Calculated properties

Task: estimate the r²SCAN on HSE06 geometries result for the niobium-zirconium pair (Nb_{Hf}–Zr_{Hf}) in monoclinic hafnium oxide (charge 0, spin 1/2, about C1 symmetry, nucleus: Hf with 7 O at 2.04 to 2.24 Å, 3.41 Å from the atom with the most spin) (remark: hardly checked against measurements for such a metal; the isotropic part lacks core polarization).
Answer: ¹⁷⁷Hf isotropic hyperfine parameter a_iso 19.9 MHz and ¹⁷⁷Hf dipolar HFC A_dip (A∥ = A_iso + 2A_dip) 0.35 MHz